Q: What does r2SCAN+rVV10//rev-vdW-DF2 give for SiH3CH3* dissociation into CH3* and SiH3* on Mo(110) (remark: the same calculation in rev-vdW-DF2 missed its lab check; it probably has a faster way to split)?
A: The activation barrier from the adsorbed reactant is 0.53 eV and the energy of the transition state relative to the gas-phase reactant is -1.79 eV.